AlF6KNa2 (R3, #146), (01-12)-oriented surface / DFT-r2SCAN / specific surface energy 0.55 J m-2
Al4O11Y4 (P1, #1), (112)-oriented surface / DFT-r2SCAN / specific surface energy 1.56 J m-2
Ba2O6TaZn (Fm-3m, #225), (210)-oriented surface / r2SCAN+rVV10 / specific surface energy 1.14 J m-2
C10MgSi10 (R3m, #160), (11-26)-oriented surface / DFT-PBEsol (remark: may be polar) / specific surface energy 3.07 J m-2
CdMgP4Sn2 (I-4, #82), (105)-oriented surface / r2SCAN+rVV10 (remark: may be polar) / specific surface energy 1.02 J m-2
magnesium silicide (Fm-3m, #225), (110)-oriented surface / DFT-r2SCAN / specific surface energy 0.86 J m-2
NaPt2S3 (P-3m1, #164), (0001)-oriented surface / r2SCAN+rVV10 / specific surface energy 0.33 J m-2
LaS (P63/mmc), (20-23) surface / DFT-r2SCAN / specific surface energy 0.86 J m-2
CuLa3O6 (P2/m, #10), (001)-oriented surface / r2SCAN+U+rVV10 / specific surface energy 1.19 J m-2
Al2F3H3 (R32, #155), (0001)-oriented surface / DFT-r2SCAN / specific surface energy 0.83 J m-2
NF3 (P-3), (2-1-11) surface / r2SCAN+rVV10 / specific surface energy 0.07 J m-2
O2PbTh2 (P-3m1, #164), (01-11)-oriented surface / DFT-r2SCAN / specific surface energy 0.52 J m-2
B3BiC3LuPtSc (R3, #146), (10-17)-oriented surface / DFT-r2SCAN / specific surface energy 1.40 J m-2
Ir4OsPtSb6Ta3Y3 (Pmm2, #25), (132)-oriented surface / DFT-r2SCAN (remark: may be polar) / specific surface energy 1.61 J m-2
CdBe3Se4 (Pmn21), (120) surface / DFT-r2SCAN / specific surface energy 0.40 J m-2
Al3Fe2LiRu6 (Immm, #71), (132)-oriented surface / DFT-r2SCAN / specific surface energy 2.39 J m-2
B6PdTi4 (P-6m2, #187), (0001)-oriented surface / DFT-r2SCAN / specific surface energy 1.77 J m-2
Mg3Pt3Ge4 (Im-3m), (211) surface / DFT-r2SCAN / specific surface energy 1.05 J m-2
Be2SiTe4 (I-4), (100) surface / r2SCAN+rVV10 / specific surface energy 0.66 J m-2
KSe2Ta (P63/mmc, #194), (0001)-oriented surface / r2SCAN+rVV10 / specific surface energy 0.61 J m-2
Cl5Ga3O (P-1, #2), (100)-oriented surface / r2SCAN+rVV10 / specific surface energy 0.16 J m-2
FeMo4Re2Ta3 (P4/mmm, #123), (110)-oriented surface / DFT-r2SCAN / specific surface energy 2.99 J m-2
Cu2In3Sn (Fmm2, #42), (110)-oriented surface / DFT-r2SCAN / specific surface energy 0.59 J m-2
Cs2NiTe2 (Pbam), (110) surface, no spin / r2SCAN+rVV10 / specific surface energy 0.39 J m-2
Li2O9Ti4 (P3c1, #158), (01-13)-oriented surface / DFT-r2SCAN / specific surface energy 1.18 J m-2
O5Ti2Tl2 (C2/m, #12), (001)-oriented surface / DFT-r2SCAN / specific surface energy 0.15 J m-2
In2Mo3Nb6Pt (P42/mmc, #131), (001)-oriented surface / DFT-r2SCAN / specific surface energy 2.01 J m-2
S2Sc3Se2 (C2/m, #12), (001)-oriented surface / DFT-r2SCAN / specific surface energy 0.48 J m-2
GaO3Sc (R-3, #148), (10-17)-oriented surface / DFT-r2SCAN / specific surface energy 1.32 J m-2
TaNbN2 (P3m1), (10-10) surface / DFT-r2SCAN / specific surface energy 2.70 J m-2
SC16 GaAs (Pa-3), (111) surface / r2SCAN+rVV10 / specific surface energy 0.83 J m-2 [experimental value: GaAs (F-43m): surface energy = 0.76 J/m² (single crystal, (110) face, double cantilever beam)]
ScV4C4H (I4/m, #87), (001)-oriented surface / DFT-r2SCAN / specific surface energy 1.68 J m-2